[rev-vdW-DF2] reaction Al(C2H5)2(acac)* → Al(C2H5)(acac)* + C2H5* on Al-terminated RuAl(100), acac: acetylacetonate: length of the breaking Al-C bond in the transition state = 2.21 Å, magnitude of the imaginary vibrational wavenumber at the saddle point, slab kept rigid = 33 cm-1, transition-state net Bader charge of the adsorbate = -1.95 e, ΔZPE‡ (forward) = 0.01 eV
[rev-vdW-DF2] Al(C₂H₅)₃I* + TaI₄* → Al(C₂H₅)₂I* + Ta(C₂H₅)I₄* on Al₃Ta(110) (Al termination): length of the breaking Al-C bond in the transition state = 2.62 Å, C-Ta bond length in the transition state (forming bond) = 3.19 Å, magnitude of the imaginary vibrational wavenumber at the saddle point, slab kept rigid = 41 cm-1, transition-state net Bader charge of the adsorbate = -2.23 e, ΔZPE‡ (forward) = 0.02 eV
[rev-vdW-DF2] the reaction Al(CH3)2I* → Al(CH3)I* + CH3* on Al-terminated γ-TiAl(110) (remark: a reactant or product has no intact minimum): length of the breaking Al-C bond in the transition state = 2.51 Å, magnitude of the imaginary vibrational wavenumber at the saddle point, slab kept rigid = 80 cm-1, transition-state net Bader charge of the adsorbate = -1.13 e
[rev-vdW-DF2] splitting of Al(CH₃)ClF* into AlClF* and CH₃* on the Al₃Ti(110) surface with aluminum as the outermost layer: length of the breaking Al-C bond in the transition state = 2.69 Å, magnitude of the imaginary vibrational wavenumber at the saddle point, slab kept rigid = 51 cm-1, transition-state net Bader charge of the adsorbate = -1.35 e, ΔZPE‡ (forward) = -0.01 eV
[rev-vdW-DF2] elementary step Al(CH₃)₂Cl₂* + CoCl* → Al(CH₃)Cl₂* + Co(CH₃)Cl* on Al/Co-terminated CoAl(110) (remark: further bonds break past the saddle): length of the breaking Al-C bond in the transition state = 2.29 Å, C-Co bond length in the transition state (forming bond) = 2.09 Å, magnitude of the imaginary vibrational wavenumber at the saddle point, slab kept rigid = 471 cm-1, transition-state net Bader charge of the adsorbate = -1.03 e, ΔZPE‡ (forward) = -0.04 eV
[rev-vdW-DF2] breakdown of Al(CH₂CHCH₂)(C₂H₅)₂ already adsorbed on Al/Ir-terminated IrAl(110) into Al(CH₂CHCH₂)(C₂H₅)* and C₂H₅*: length of the breaking Al-C bond in the transition state = 2.80 Å, magnitude of the imaginary vibrational wavenumber at the saddle point, slab kept rigid = 16 cm-1, transition-state net Bader charge of the adsorbate = 0.25 e, ΔZPE‡ (forward) = 0.00 eV
[rev-vdW-DF2] the reaction AlH(CH3)* → AlH* + CH3* on Al/Sc-terminated Al3Sc(111): length of the breaking Al-C bond in the transition state = 2.21 Å, magnitude of the imaginary vibrational wavenumber at the saddle point, slab kept rigid = 49 cm-1, ΔZPE‡ (forward) = -0.05 eV